First-principles data

We ran DFT-PBE on GeTaCSn (Pmm2) and found that its density of states within about 0.2 eV of the Fermi level is 0.571 states/eV per atom.
When V2HfCN2 (I4/mmm, no. 139) is calculated with SCAN, the density of states within about 0.2 eV of the Fermi level is 0.693 states/eV per atom.
When LiMg14Ti (Amm2, no. 38) is calculated with DFT-PBEsol, the density is 1.886 g/cm³, the mean distance to the nearest neighbour is 3.060 Å, the lattice constant a is 10.04 Å, the lattice constant b is 6.379 Å, the lattice constant c is 10.86 Å and the mean distance from the Ti site to its 12 nearest neighbours is 3.093 Å.
When In2Al5As5Sb2 (R3m, no. 160) is calculated with PET-OMat-S (machine-learned potential), the lowest optical phonon at the zone centre (negative if imaginary) is 27.70 cm⁻¹.
When willemite-II silicon nitride is calculated with revPBE, the theoretical smallest direct gap is 4.335 eV. When Si3N4 (γ, spinel, Fd-3m) is measured, the band gap is 5.05 eV.
We ran DFT (r2SCAN) on GeTiO3 (Pm-3m) and found that its mean electron mass is 0.29 electron masses.
When Ru2RhCo (Pmm2, no. 25) (+1% biaxial strain in the (001) plane) is calculated with DFT (r2SCAN), the net moment is 0.00 μB per atom.
We ran HSE06@PBE on KGaGeO4 (P63, no. 173) (on the lattice of KGaSiO4) and found that its theoretical smallest direct gap is 5.323 eV.